First-principles data

* Al3BN2P2 [P-4m2], neutral N vacancy, 64-atom cell: DFT-LDA M_tot per cell 0.961 Bohr magnetons
* InAl5Sb6 [No. 156], neutral aluminum self-interstitial (Al_i), supercell size: 48 atoms: HSE06 hybrid DFT calculated largest energy gap near the Fermi level 0.521 eV, calculated ε(lowest unoccupied) − ε(highest occupied) 0.000 eV
* Ni4Al, (001) film, about 7 Å thick, with Mo for the outermost Al: DFT (PBEsol) E_vac − EF 4.9 eV
* TiTa2Nb2 [C2/m], (100) surface, 20.0 Å film: r2SCAN+SOC surface energy σ 2.9 J m⁻²
* (10-10)-oriented Mg2RhAl3 surface [No. 194], 13.6 Å slab: HSE06 hybrid DFT E_vac − EF 3.8 eV
* SnF3 [Fm-3m], Si substituting for Sn (site 2 of 2), 1 in 8: DFT (PBEsol) (remark: doubtful: the cell's symmetry or starting geometry may have kept it from a lower structure) ⟨dNN⟩ (dopant site, 6-fold coordination) 2.229 Å, volume change per atom -8.196 %
* (100)-oriented Ti5MoCu2 surface [No. 139], 6.7 Å slab: HSE06 hybrid DFT (remark: doubtful: it includes the strain energy of another functional's geometry) surface energy σ 2.0 J m⁻²
* Ba2BiSb3O8 [No. 8]: HSE06+D3(BJ) calculated E_gap 4.0 eV